First-principles data

Ti2CrPd9 (P4/mmm) by r2SCAN meta-GGA => Ti–Pd nearest-neighbor distance 2.69 Å, shortest Pd–Pd bond length 2.74 Å, Cr–Pd nearest-neighbor distance 2.76 Å
Ho1 P1 Se4 (P-1, #2) by r2SCAN+rVV10 => m_e* at 9° from [110] 0.51 m_e, m_e* at 18° from [1−10] 0.62 m_e, electron m* at 18° relative to the a–b plane normal 2.3 m_e
BaNdCo2O5 (P4/mmm) by HSE06 hybrid DFT (remark: 4f levels left out) => theoretical E_gap 0.0 eV
Co1 La1 Zn3 (P21/m, #11) by r2SCAN meta-GGA => magnetic moment per atom 0.3 μ_B/atom
Cs1 O8 S2 Sb1 (P212121, #19) by r2SCAN meta-GGA => m*_DOS (electrons) 2.4 m_e, electron effective density of states (Nc) at 300 K 9.5e+19 cm^-3, CB1–CB2 separation 0.00 eV, effective mass of a hole (m*_h) 17 m_e, hole density-of-states effective mass 17 m_e, hole effective density of states (Nv) at 300 K 1.7e+21 cm^-3
TlZnRhF6 (Imma) by r2SCAN meta-GGA => average volume per atom 15 A^3/atom
La3 Sb2 Te1 (Immm, #71) by r2SCAN+rVV10 => absorption cross section per unit volume of a small sphere in water from 400 to 700 nm 11 μm²/μm³, absorption cross section per unit volume of a small sphere in water from 700 to 1350 nm 6.2 μm²/μm³
K2HfBr4Cl2 (C2/m) by r2SCAN+rVV10 => ⟨V_Bader⟩(K) 22.5 Å³, ⟨V_Bader⟩(Hf) 11.9 Å³, ⟨V_Bader⟩(Br) 37.6 Å³, ⟨V_Bader⟩(Cl) 31.8 Å³
B2 F9 O6 Tm5 (C2/c, #15) by r2SCAN meta-GGA => average volume per atom 11 A^3/atom
Ga3 Ir1 Sc4 (Pmm2, #25) by r2SCAN meta-GGA => stiffness coefficient c44 65.2 GPa, stiffness coefficient c55 27.0 GPa, stiffness coefficient c66 92.7 GPa
Ba1 Ca2 Cl8 Mn1 (P2/m, #10) by r2SCAN+U+rVV10 => unsigned quadrupole coupling constant (QCC) of Ca 1.11 MHz, maximum calcium nuclear quadrupole resonance (NQR) frequency 0.238 MHz, V_zz at the Mn nucleus 2.35 ×10²¹ V/m², Mn-site field-gradient asymmetry parameter 0.32, unsigned quadrupole coupling constant (QCC) of Mn 18.7 MHz, maximum manganese nuclear quadrupole resonance (NQR) frequency 5.51 MHz
Sc3MgGa (Cmcm) by r2SCAN meta-GGA => saturation magnetization 0.091 T, DOS spin polarization at E_F -8 %
CaAg4Ga2 (R-3m) by r2SCAN meta-GGA => ħω_p (intraband, unscreened) 5.81 eV, lowest principal unscreened plasma frequency 4.50 eV, lowest plasmon energy 7.94 eV, plasmonic figure of merit −ε′/ε″ at 633 nm 2.1, solar absorptance α_s (opaque) 22 %, visible light transmission (VLT) through a 10 nm film 42 %
Hf2Ta2Ru (I4/mmm) by r2SCAN meta-GGA => absorption cross section per unit volume of a small sphere in water from 400 to 700 nm 13 μm²/μm³, absorption cross section per unit volume of a small sphere in water from 700 to 1350 nm 5.8 μm²/μm³
BaPd2GaSn (P4/nmm) by r2SCAN meta-GGA => barium 5d density of states at the Fermi energy per eV per barium atom 0.62, palladium 4d density of states at the Fermi energy per eV per palladium atom 0.26, gallium 4s density of states at the Fermi energy per eV per gallium atom 0.040, gallium 4p density of states at the Fermi energy per eV per gallium atom 0.89, tin 5s density of states at the Fermi energy per eV per tin atom 0.058, tin 5p density of states at the Fermi energy per eV per tin atom 0.72
B2 Nb2 Ru1 (Immm, #71) by r2SCAN meta-GGA => niobium 4d density of states at the Fermi energy per eV per niobium atom 0.66, ruthenium 4d density of states at the Fermi energy per eV per ruthenium atom 0.75, boron 2p density of states at the Fermi energy per eV per boron atom 0.12